Relaxed structures from a DFT study of these cases:
- triethylaluminium adsorbed on a full inhibitor layer of butanethiol (bound by BuSH → C4H9S* + ½ H2; 6.1 per nm²) on bare Cu(111)
- the reaction [C4H9S]* + AlEt3 → Et* + [C4H9S]AlEt2 (AlEt3 = triethylaluminium) at a full inhibitor layer of butanethiol (bound by BuSH → C4H9S* + ½ H2; 6.1 per nm²) on bare Cu(111)
- the reaction AlEt3 → AlEt2* + Et* (AlEt3 = triethylaluminium) at a full inhibitor layer of butanethiol (bound by BuSH → C4H9S* + ½ H2; 6.1 per nm²) on bare Cu(111)
- the reaction AlEt3 → C6H14Al* + H* (by C-H scission; AlEt3 = triethylaluminium) at a full inhibitor layer of butanethiol (bound by BuSH → C4H9S* + ½ H2; 6.1 per nm²) on bare Cu(111)
- triethylaluminium adsorbed on a full inhibitor layer of butanethiol (bound by BuSH → C4H9S* + ½ H2; 6.1 per nm²), less one molecule per cell, on bare Cu(111)
- the reaction [C4H9S]* + AlEt3 → Et* + [C4H9S]AlEt2 (AlEt3 = triethylaluminium) at a full inhibitor layer of butanethiol (bound by BuSH → C4H9S* + ½ H2; 6.1 per nm²), less one molecule per cell, on bare Cu(111)
- the reaction AlEt3 → AlEt2* + Et* (AlEt3 = triethylaluminium) at a full inhibitor layer of butanethiol (bound by BuSH → C4H9S* + ½ H2; 6.1 per nm²), less one molecule per cell, on bare Cu(111)
- the reaction AlEt3 → C6H14Al* + H* (by C-H scission; AlEt3 = triethylaluminium) at a full inhibitor layer of butanethiol (bound by BuSH → C4H9S* + ½ H2; 6.1 per nm²), less one molecule per cell, on bare Cu(111)

They can include metastable forms and reference structures, such as a clean host or a free molecule. Learned potentials proposed many of the starting structures, and made any amorphous part.

A slab (AlC38Cu108H87S8), relaxed in r2SCAN+rVV10 with the first 54 atoms held:
242
Lattice="13.0813 0 0 -6.5407 11.3288 0 0 0 30" pbc="T T F"
Cu 2.907 0 6
Cu 7.267 0 6
Cu 11.628 0 6
Cu 0.727 1.259 6
Cu 5.087 1.259 6
Cu 9.448 1.259 6
Cu -1.454 2.518 6
Cu 2.907 2.518 6
Cu 7.267 2.518 6
Cu 0.727 3.776 6
Cu 5.087 3.776 6
Cu 9.448 3.776 6
Cu -1.454 5.035 6
Cu 2.907 5.035 6
Cu 7.267 5.035 6
Cu -3.634 6.294 6
Cu 0.727 6.294 6
Cu 5.087 6.294 6
Cu -1.454 7.553 6
Cu 2.907 7.553 6
Cu 7.267 7.553 6
Cu -3.634 8.811 6
Cu 0.727 8.811 6
Cu 5.087 8.811 6
Cu -5.814 10.07 6
Cu -1.453 10.07 6
Cu 2.907 10.07 6
Cu 1.454 0 8.056
Cu 5.814 0 8.056
Cu 10.174 0 8.056
Cu -0.727 1.259 8.056
Cu 3.634 1.259 8.056
Cu 7.994 1.259 8.056
Cu 1.454 2.518 8.056
Cu 5.814 2.518 8.056
Cu 10.174 2.518 8.056
Cu -0.727 3.776 8.056
Cu 3.634 3.776 8.056
Cu 7.994 3.776 8.056
Cu -2.907 5.035 8.056
Cu 1.454 5.035 8.056
Cu 5.814 5.035 8.056
Cu -0.727 6.294 8.056
Cu 3.634 6.294 8.056
Cu 7.994 6.294 8.056
Cu -2.907 7.553 8.056
Cu 1.454 7.553 8.056
Cu 5.814 7.553 8.056
Cu -5.087 8.811 8.056
Cu -0.727 8.811 8.056
Cu 3.634 8.811 8.056
Cu -2.907 10.07 8.056
Cu 1.454 10.07 8.056
Cu 5.814 10.07 8.056
Cu 2.177 1.24 10.124
Cu 6.531 1.247 10.134
Cu 10.885 1.232 10.13
Cu -0.009 2.488 10.062
Cu 4.367 2.524 10.097
Cu 8.708 2.519 10.102
Cu 10.885 3.747 10.08
Cu 2.187 3.763 10.085
Cu 6.513 3.752 10.123
Cu -0.03 5.035 10.084
Cu 8.724 5.026 10.096
Cu -2.195 6.301 10.094
Cu 2.175 6.297 10.079
Cu 6.518 6.299 10.118
Cu 0.005 7.533 10.099
Cu 4.363 7.523 10.092
Cu 8.718 7.531 10.112
Cu -2.185 8.805 10.137
Cu 2.171 8.809 10.124
Cu 6.541 8.801 10.128
Cu -4.352 10.068 10.108
Cu -0.001 10.063 10.097
Cu 4.37 10.065 10.106
Cu -2.173 11.311 10.11
Cu 2.182 11.311 10.093
Cu 6.543 11.31 10.105
Cu 4.325 5.026 10.158
Cu 0.69 3.746 12.029
Cu 5.083 1.289 12.145
Cu 9.457 1.262 12.136
Cu -1.453 2.532 12.104
Cu 2.909 2.574 12.114
Cu -1.468 5.002 12.108
Cu 7.28 5.027 12.063
Cu 0.724 6.236 12.143
Cu -1.425 7.476 12.138
Cu 2.915 7.506 12.1
Cu 0.742 8.786 12.149
Cu 5.103 8.771 12.13
Cu -5.808 10.091 12.129
Cu 2.916 10.117 12.143
Cu 0.733 11.286 12.128
Cu 0.767 1.267 12.15
Cu 7.237 2.589 12.184
Cu 9.46 3.736 12.161
Cu 5.064 3.812 12.246
Cu 2.797 5.049 12.195
Cu -3.609 6.308 12.173
Cu 5.087 6.258 12.213
Cu 7.251 7.465 12.188
Cu -3.596 8.793 12.156
Cu -1.425 10.092 12.169
Cu -3.613 11.273 12.17
Cu 5.102 11.28 12.189
S 8.007 1.32 13.912
S 8.05 8.684 13.918
S 3.604 8.835 13.894
S -0.61 1.146 13.957
S 3.575 1.172 13.953
S 9.838 4.997 14.01
C 1.734 5.631 13.989
S -0.72 8.783 13.961
H 0.865 6.291 14.173
H 0.676 3.749 14.374
S 4.922 4.94 14.392
H 2.564 6.229 14.385
H 5.585 0.076 14.717
H 2.335 3.615 14.691
C 1.506 4.345 14.775
H -1.01 5.564 14.795
H 5.735 9.283 14.941
H -1.406 3.843 15.043
H 7.15 5.601 14.954
C -1.778 4.868 15.138
H 1.381 0.587 15.218
C 4.866 0.734 15.203
H 10.038 1.062 15.179
H 9.425 2.725 15.229
H 6.918 3.871 15.221
H 1.368 8.504 15.163
C 9.146 1.672 15.327
H -3.966 7.079 15.331
H -3.084 8.608 15.323
C 4.796 8.873 15.308
H 5.383 1.672 15.423
C 6.473 4.857 15.381
C -4.076 8.162 15.417
C 0.422 8.987 15.417
C 0.317 0.571 15.46
H 4.976 7.821 15.549
H 0.613 10.061 15.497
H 6.56 10.867 15.636
H 1.212 4.502 15.833
Al 3.385 4.766 16.149
H -2.42 10.359 16.263
H 4.349 10.716 16.318
C 4.288 0.093 16.455
H 0.362 2.462 16.46
C 4.24 9.641 16.498
C 8.455 1.383 16.642
C -0.025 1.455 16.642
C -2.221 5.171 16.558
H -2.436 6.24 16.649
H -0.26 7.317 16.566
H 3.22 7.279 16.595
H 3.164 9.46 16.589
H -4.995 9.654 16.648
H 8.183 0.322 16.681
H 3.311 0.521 16.69
H 11.968 1.561 16.713
H 7.514 1.942 16.693
H 9.916 4.65 16.738
H 7.323 8.075 16.741
C -0.177 8.404 16.683
C -4.788 8.579 16.689
H 4.188 2.505 16.769
H -1.199 8.766 16.819
H 2.468 2.556 16.864
C 6.206 5.13 16.851
H 5.755 6.124 16.966
H 1.74 6.464 16.954
C 2.826 6.389 17.087
C 3.37 3.099 17.169
H 5.49 4.396 17.247
H 8.184 5.768 17.321
H -0.328 11.232 17.372
H -0.999 3.694 17.508
H -0.284 5.292 17.516
C 5.232 0.296 17.638
H 7.91 4.061 17.588
C -1.232 4.751 17.636
C 7.459 5.051 17.709
H 1.696 8.506 17.736
H 5.999 9.466 17.722
H 10.208 1.087 17.84
H 5.385 1.369 17.784
H 9.677 2.749 17.775
H -2.991 8.73 17.845
C 4.934 9.239 17.797
H 1.607 0.832 17.908
C 9.316 1.718 17.853
H 4.873 8.152 17.899
C 0.646 8.723 17.933
C 0.517 0.926 17.966
C -3.984 8.29 17.955
H -3.822 7.215 18.063
H 0.594 9.793 18.145
H -6.404 11.244 18.125
C 3.153 6.407 18.587
C 3.462 3.111 18.696
H 4.193 6.139 18.794
H -1.768 9.922 18.909
C -1.777 11.01 18.947
H 0.545 2.807 19.046
C -1.788 4.978 19.036
H 0.374 6.869 19.022
H 2.983 7.387 19.041
C 4.358 9.896 19.043
H 3.466 2.1 19.113
H 4.372 3.603 19.052
H 2.536 5.696 19.136
H 3.276 9.752 19.101
H 4.546 10.971 19.054
C 8.569 1.525 19.166
C 0.143 1.798 19.156
H 7.689 2.173 19.215
H 2.626 3.637 19.155
H 10.397 4.372 19.195
C 7.182 5.321 19.18
H -2.065 6.023 19.188
C 0.192 7.937 19.154
C -4.641 8.834 19.216
H -4.764 9.917 19.157
H -2.796 11.319 19.188
H 8.222 0.493 19.267
H -0.943 1.888 19.254
H 6.691 6.288 19.313
H -0.878 8.065 19.336
H 7.45 8.399 19.366
H 6.524 4.558 19.603
H -1.065 4.709 19.809
H 8.103 5.331 19.767
H -1.132 11.314 19.776
H 4.801 9.478 19.95
H 9.2 1.75 20.028
H 0.532 1.385 20.089
H 0.722 8.255 20.055
H -4.042 8.615 20.103

A slab (C30Cu108H68S7), relaxed in r2SCAN+rVV10 with the first 54 atoms held:
213
Lattice="13.0813 0 0 -6.5407 11.3288 0 0 0 30" pbc="T T F"
Cu 2.907 0 6
Cu 7.267 0 6
Cu 11.628 0 6
Cu 0.727 1.259 6
Cu 5.087 1.259 6
Cu 9.448 1.259 6
Cu -1.454 2.518 6
Cu 2.907 2.518 6
Cu 7.267 2.518 6
Cu 0.727 3.776 6
Cu 5.087 3.776 6
Cu 9.448 3.776 6
Cu -1.454 5.035 6
Cu 2.907 5.035 6
Cu 7.267 5.035 6
Cu -3.634 6.294 6
Cu 0.727 6.294 6
Cu 5.087 6.294 6
Cu -1.454 7.553 6
Cu 2.907 7.553 6
Cu 7.267 7.553 6
Cu -3.634 8.811 6
Cu 0.727 8.811 6
Cu 5.087 8.811 6
Cu -5.814 10.07 6
Cu -1.453 10.07 6
Cu 2.907 10.07 6
Cu 1.454 0 8.056
Cu 5.814 0 8.056
Cu 10.174 0 8.056
Cu -0.727 1.259 8.056
Cu 3.634 1.259 8.056
Cu 7.994 1.259 8.056
Cu 1.454 2.518 8.056
Cu 5.814 2.518 8.056
Cu 10.174 2.518 8.056
Cu -0.727 3.776 8.056
Cu 3.634 3.776 8.056
Cu 7.994 3.776 8.056
Cu -2.907 5.035 8.056
Cu 1.454 5.035 8.056
Cu 5.814 5.035 8.056
Cu -0.727 6.294 8.056
Cu 3.634 6.294 8.056
Cu 7.994 6.294 8.056
Cu -2.907 7.553 8.056
Cu 1.454 7.553 8.056
Cu 5.814 7.553 8.056
Cu -5.087 8.811 8.056
Cu -0.727 8.811 8.056
Cu 3.634 8.811 8.056
Cu -2.907 10.07 8.056
Cu 1.454 10.07 8.056
Cu 5.814 10.07 8.056
Cu 2.178 1.249 10.134
Cu 6.527 1.243 10.148
Cu 10.883 1.24 10.115
Cu -0.004 2.505 10.087
Cu 4.355 2.503 10.076
Cu 8.716 2.523 10.12
Cu 6.537 3.746 10.093
Cu 2.186 3.761 10.113
Cu 10.875 3.752 10.088
Cu -0.009 5.033 10.081
Cu 4.309 5.029 10.11
Cu 8.714 5.024 10.106
Cu -2.2 6.299 10.106
Cu 2.184 6.31 10.13
Cu 6.537 6.297 10.085
Cu 0.004 7.518 10.101
Cu 8.723 7.522 10.105
Cu 4.355 7.555 10.09
Cu -2.183 8.803 10.131
Cu 2.166 8.79 10.113
Cu 6.54 8.805 10.136
Cu -4.356 10.068 10.094
Cu 0.005 10.061 10.095
Cu 4.383 10.066 10.113
Cu -6.533 11.32 10.11
Cu -2.169 11.305 10.104
Cu 2.176 11.318 10.073
Cu 9.432 1.248 12.139
Cu 11.599 2.554 12.106
Cu 0.714 3.77 12.094
Cu 5.066 3.811 12.097
Cu -1.444 4.999 12.074
Cu 7.221 5.014 12.091
Cu 5.078 6.259 12.078
Cu -1.429 7.455 12.146
Cu -3.613 8.768 12.13
Cu 0.744 8.765 12.132
Cu -5.799 10.126 12.142
Cu 2.901 10.072 12.071
Cu -3.601 11.253 12.14
Cu 0.741 11.257 12.145
Cu 0.781 1.287 12.157
Cu 5.068 1.282 12.162
Cu 2.932 2.598 12.163
Cu 7.222 2.587 12.188
Cu 9.444 3.763 12.21
Cu 0.749 6.224 12.188
Cu -3.609 6.267 12.211
Cu 7.26 7.435 12.151
Cu 2.934 7.575 12.206
Cu 5.125 8.79 12.187
Cu -1.43 10.097 12.156
Cu 5.063 11.289 12.17
Cu 2.858 5.06 12.263
S -0.65 1.141 13.894
S 3.426 1.225 13.929
S 7.907 1.236 13.903
S -0.745 8.815 13.908
S 7.943 8.766 13.858
C 1.737 5.527 14.041
S 9.339 5.015 14.106
S 3.998 8.42 14.109
H 0.899 6.239 14.19
H 2.604 6.087 14.395
H 4.753 6.136 14.46
H 0.608 3.748 14.653
H 2.337 3.617 14.9
H -1.681 4.015 14.899
C 1.498 4.316 14.939
H -1.562 5.786 14.852
C 4.846 7.063 15.043
H 9.834 2.079 15.087
C -2.206 4.946 15.134
H 5.908 7.316 15.077
H -3.236 7.977 15.108
H 5.263 0.341 15.217
H 5.287 2.109 15.193
H 1.26 8.298 15.167
H 0.906 10.031 15.162
H -5.626 11.192 15.196
H 9.664 0.321 15.272
C 4.644 1.236 15.325
C 9.127 1.274 15.299
C -4.005 8.723 15.318
C 0.466 9.038 15.293
C -0.085 0.243 15.41
H -3.526 9.707 15.353
H 5.773 10.726 15.538
H 1.363 4.627 15.985
H 0.64 1.983 16.426
H 3.178 6.764 16.37
C 4.268 6.87 16.433
H 4.696 4.767 16.451
H 7.938 7.376 16.533
C -0.094 1.187 16.595
C 8.393 1.485 16.608
H 7.901 2.464 16.59
C -2.583 5.007 16.604
C -4.769 8.405 16.589
C -0.247 8.89 16.621
H 3.238 0.394 16.71
H 7.594 0.741 16.701
C 3.905 1.263 16.651
H 12.009 1.674 16.663
H 3.259 2.148 16.694
H -0.75 7.916 16.655
H 7.433 9.055 16.671
H -1.042 9.642 16.698
H 9.796 4.196 16.83
H -3.126 5.939 16.799
H 4.46 7.761 17.043
C 4.855 5.632 17.107
H 5.941 5.749 17.199
H -0.838 3.977 17.329
H -0.671 5.719 17.3
C -1.375 4.91 17.531
H 10.113 2.135 17.732
H -2.994 7.96 17.732
H 1.475 8.245 17.736
H 5.506 0.386 17.791
H 9.815 0.41 17.815
C 4.853 1.265 17.846
C 9.316 1.387 17.819
H 5.515 2.135 17.781
C -3.898 8.572 17.831
C 0.699 9.015 17.81
H 1.222 9.977 17.761
C 0.208 0.481 17.913
H -3.548 9.61 17.89
H -5.352 11.325 17.852
H 6.018 11.008 18.071
H 3.164 5.179 18.383
C 4.238 5.362 18.472
H 0.901 2.257 18.944
H 4.686 4.489 18.95
C -1.774 4.971 19
C 0.181 1.447 19.091
C 8.568 1.587 19.13
H 4.374 6.215 19.142
H 8.115 7.158 19.078
C -4.638 8.2 19.109
C -0.036 8.889 19.138
C 4.111 1.272 19.175
H -0.807 1.902 19.199
H 8.091 2.571 19.159
H -2.292 5.907 19.227
H -0.535 7.919 19.215
H 7.555 8.824 19.239
H -0.804 9.662 19.235
H 3.472 0.39 19.274
H 7.781 0.837 19.25
H 3.469 2.152 19.258
H 10.627 4.153 19.253
H -0.906 4.899 19.658
H 0.427 0.949 20.03
H 4.802 1.281 20.021
H 9.235 1.513 19.991
H -4.007 8.326 19.991
H 0.643 8.983 19.987

A molecule (AlC8H19S), relaxed in r2SCAN+rVV10:
29
AlC8H19S
C -1.82 1.485 -3.214
C -0.994 1.293 -1.95
C 0.369 1.964 -2.037
C 1.232 1.792 -0.795
S 1.853 0.07 -0.587
H -2.796 1.004 -3.132
H -1.987 2.545 -3.418
H -1.31 1.058 -4.08
H -0.855 0.224 -1.759
H -1.536 1.698 -1.087
H 0.912 1.584 -2.909
H 0.229 3.039 -2.201
H 0.683 2.093 0.099
H 2.124 2.416 -0.861
Al 0.656 -0.726 1.057
C 2.09 -3.297 0.714
C 1.016 -2.584 1.545
H 3.052 -2.786 0.782
H 2.246 -4.33 1.038
H 1.824 -3.324 -0.344
H 0.07 -3.139 1.495
H 1.284 -2.611 2.61
C -1.379 -0.329 3.138
C -0.672 0.386 1.977
H -0.671 -0.648 3.906
H -2.118 0.311 3.627
H -1.902 -1.226 2.8
H -0.19 1.301 2.34
H -1.413 0.736 1.247

A slab (AlC38Cu108H87S8), relaxed in r2SCAN+rVV10 with the first 54 atoms held:
242
Lattice="13.0813 0 0 -6.5407 11.3288 0 0 0 30" pbc="T T F"
Cu 2.907 0 6
Cu 7.267 0 6
Cu 11.628 0 6
Cu 0.727 1.259 6
Cu 5.087 1.259 6
Cu 9.448 1.259 6
Cu -1.454 2.518 6
Cu 2.907 2.518 6
Cu 7.267 2.518 6
Cu 0.727 3.776 6
Cu 5.087 3.776 6
Cu 9.448 3.776 6
Cu -1.454 5.035 6
Cu 2.907 5.035 6
Cu 7.267 5.035 6
Cu -3.634 6.294 6
Cu 0.727 6.294 6
Cu 5.087 6.294 6
Cu -1.454 7.553 6
Cu 2.907 7.553 6
Cu 7.267 7.553 6
Cu -3.634 8.811 6
Cu 0.727 8.811 6
Cu 5.087 8.811 6
Cu -5.814 10.07 6
Cu -1.453 10.07 6
Cu 2.907 10.07 6
Cu 1.454 0 8.056
Cu 5.814 0 8.056
Cu 10.174 0 8.056
Cu -0.727 1.259 8.056
Cu 3.634 1.259 8.056
Cu 7.994 1.259 8.056
Cu 1.454 2.518 8.056
Cu 5.814 2.518 8.056
Cu 10.174 2.518 8.056
Cu -0.727 3.776 8.056
Cu 3.634 3.776 8.056
Cu 7.994 3.776 8.056
Cu -2.907 5.035 8.056
Cu 1.454 5.035 8.056
Cu 5.814 5.035 8.056
Cu -0.727 6.294 8.056
Cu 3.634 6.294 8.056
Cu 7.994 6.294 8.056
Cu -2.907 7.553 8.056
Cu 1.454 7.553 8.056
Cu 5.814 7.553 8.056
Cu -5.087 8.811 8.056
Cu -0.727 8.811 8.056
Cu 3.634 8.811 8.056
Cu -2.907 10.07 8.056
Cu 1.454 10.07 8.056
Cu 5.814 10.07 8.056
Cu 2.172 1.239 10.137
Cu 6.527 1.24 10.135
Cu 10.883 1.239 10.131
Cu -0.016 2.491 10.062
Cu 4.362 2.519 10.106
Cu 8.707 2.518 10.097
Cu 2.185 3.741 10.074
Cu 10.879 3.749 10.083
Cu 6.518 3.751 10.126
Cu -0.003 5.041 10.081
Cu 4.355 5.032 10.12
Cu 8.706 5.024 10.083
Cu -2.205 6.3 10.091
Cu 2.171 6.309 10.083
Cu 6.52 6.297 10.127
Cu 0.008 7.523 10.112
Cu 4.367 7.524 10.111
Cu 8.712 7.527 10.101
Cu -2.187 8.801 10.133
Cu 2.172 8.809 10.13
Cu 6.532 8.807 10.135
Cu -4.357 10.064 10.098
Cu -0.001 10.055 10.098
Cu 4.368 10.067 10.11
Cu -2.174 11.309 10.106
Cu 2.181 11.31 10.093
Cu 6.541 11.315 10.108
Cu 0.711 3.75 12.032
Cu 2.874 5.018 12.046
Cu 9.441 1.272 12.134
Cu -1.467 2.579 12.118
Cu -1.435 5.015 12.057
Cu 7.247 5.025 12.089
Cu -1.434 7.443 12.138
Cu 2.928 7.508 12.129
Cu -3.619 8.771 12.138
Cu -5.814 10.121 12.139
Cu 2.916 10.116 12.146
Cu 0.726 11.254 12.129
Cu 0.749 1.284 12.161
Cu 5.076 1.28 12.156
Cu 2.905 2.567 12.169
Cu 7.227 2.584 12.17
Cu 5.066 3.805 12.235
Cu 9.463 3.761 12.153
Cu 0.78 6.22 12.234
Cu -3.61 6.279 12.168
Cu 7.241 7.472 12.165
Cu 0.744 8.761 12.154
Cu 5.086 8.786 12.161
Cu -1.447 10.098 12.156
Cu -3.622 11.259 12.153
Cu 5.088 11.293 12.178
Cu 5.08 6.257 12.266
S 3.549 1.176 13.941
S -0.727 1.259 13.908
S 7.917 1.253 13.873
H 2.288 4.723 13.942
S -0.77 8.798 13.895
S 7.944 8.785 13.877
S 9.047 5.003 13.984
S 3.558 8.873 13.954
C 1.616 5.577 14.158
H 2.079 6.559 14.314
H -0.101 4.325 14.497
S 4.875 5.209 14.462
H -0.364 6.042 14.79
C 0.348 5.23 14.913
H 5.601 0.418 14.963
H 5.708 9.248 15.004
H -2.084 4.147 15.114
H -2.158 5.919 15.149
H 9.766 0.584 15.239
H 9.58 2.347 15.206
H -3.513 7.674 15.241
H 1.219 0.968 15.31
C 4.787 1.044 15.323
C 9.048 1.4 15.326
C -2.735 5.006 15.288
H 1.201 8.641 15.295
H -3.318 9.434 15.281
H 5.183 2.056 15.446
C -4.043 8.622 15.356
C 4.757 8.867 15.372
C 0.219 9.096 15.431
C 0.153 0.784 15.464
H 6.775 4.186 15.517
H 6.894 5.94 15.538
H 0.362 10.178 15.483
H 4.897 7.806 15.599
H 6.549 11.036 15.564
C 6.219 5.103 15.724
Al 2.941 5.244 15.834
H 1.851 2.941 15.976
H 0.458 5.055 15.998
H 3.542 2.864 16.302
C 2.649 3.438 16.535
H 4.508 10.697 16.47
H 7.705 0.392 16.649
C 4.171 0.501 16.61
C 8.257 1.337 16.619
H 11.583 1.54 16.612
H 7.503 2.134 16.625
H -0.097 2.588 16.608
H -0.489 7.456 16.613
H 7.47 7.896 16.635
C -0.502 8.55 16.647
C -4.848 8.684 16.641
H -1.556 8.833 16.615
H 3.154 9.606 16.626
C 4.249 9.641 16.583
H -2.321 10.739 16.586
H 3.109 0.762 16.664
C -0.405 1.538 16.656
C 9.743 4.971 16.673
H 2.92 7.638 16.722
H -5.386 9.636 16.678
H 9.092 4.098 16.769
H 9.099 5.845 16.803
H 1.411 6.834 16.88
C 5.668 5.124 17.14
C 2.48 6.708 17.081
H 4.943 4.312 17.266
H 5.129 6.063 17.305
H -1.634 4.063 17.619
H -1.605 5.812 17.628
H 9.883 0.64 17.825
H 5.945 0.823 17.786
H 9.696 2.376 17.836
C -2.265 4.948 17.76
H -3.408 7.625 17.847
C 4.875 1.019 17.863
C 9.136 1.437 17.86
H 4.774 2.109 17.899
H 4.643 8.013 17.917
C -3.981 8.558 17.89
H 1.208 8.934 17.894
C 4.823 9.09 17.889
H 5.908 9.204 17.889
H -3.243 9.363 17.891
H 1.141 0.848 17.982
C 0.049 0.912 17.971
C 2.376 3.39 18.036
H 7.301 4.052 18.031
C 0.121 9.035 17.954
H 6.235 11.209 18.002
H 7.459 5.79 18.129
H -0.082 10.105 18.064
C 6.739 4.972 18.216
H 1.434 3.887 18.284
H 2.317 2.374 18.434
H 3.152 3.903 18.61
C 2.656 6.589 18.599
H 3.656 6.26 18.891
H 1.96 5.866 19.024
H -0.135 7.216 19.098
H 2.475 7.538 19.113
H 3.145 9.678 19.134
C 4.237 9.72 19.146
C 4.343 0.412 19.154
H 7.843 0.37 19.239
H 3.26 0.536 19.237
C 8.357 1.332 19.164
C -0.445 1.657 19.205
H 11.545 1.705 19.224
H 7.599 2.117 19.244
H -0.073 2.682 19.226
C -2.834 4.955 19.173
H 7.547 7.834 19.233
H -1.485 8.339 19.243
C -0.397 8.275 19.167
C -4.776 8.621 19.188
H -1.986 10.671 19.208
H 9.594 4.095 19.343
H -5.291 9.581 19.284
H 4.521 10.767 19.251
H 9.656 5.856 19.359
C 6.168 4.944 19.626
H 5.442 4.135 19.743
H -2.038 4.921 19.92
H 5.66 5.882 19.867
H 4.799 0.882 20.028
H 9.02 1.419 20.029
H 4.579 9.195 20.041
H -0.117 1.165 20.124
H -4.124 8.508 20.057
H 0.028 8.662 20.096
H 6.957 4.796 20.366
